PBEsol+DMFT at 600 K with no U on the anions, paramagnetic gives the sodium nickel oxide Na3NiO3 [Cmc21] (double counting: following, kelvin: 600) a paramagnetic DMFT band gap of 0.8 eV, a maximum persistent local moment μ_loc (one Cartesian component, paramagnetic DMFT) of 2.2 μ_B and a largest unscreened (instantaneous) local moment along one axis within DMFT of 2.27 μ_B.

PBEsol+DMFT at 600 K with a fixed double counting, paramagnetic predicts that the iron rhodium antimonide FeRhSb [F-43m] (double counting: fixed, kelvin: 600) has a paramagnetic DMFT band gap of 0.0 eV, a maximum persistent local moment μ_loc (one Cartesian component, paramagnetic DMFT) of 2.8 μ_B and a largest unscreened (instantaneous) local moment along one axis within DMFT of 2.92 μ_B.

PBEsol+DMFT at 1200 K, paramagnetic gives the sodium strontium manganese oxide Na3SrMnO5 [P1] (double counting: following, kelvin: 1200) a paramagnetic DMFT band gap of 0.7 eV, a maximum persistent local moment μ_loc (one Cartesian component, paramagnetic DMFT) of 2.1 μ_B and a largest unscreened (instantaneous) local moment along one axis within DMFT of 2.48 μ_B.

PBEsol+DMFT at 600 K with a fixed double counting, paramagnetic predicts that the Mg-Mn-Ni compound MgMnNi2 [Fm-3m] (double counting: fixed, kelvin: 600) has a paramagnetic DMFT band gap of 0.0 eV, a maximum persistent local moment μ_loc (one Cartesian component, paramagnetic DMFT) of 3.5 μ_B and a largest unscreened (instantaneous) local moment along one axis within DMFT of 3.69 μ_B.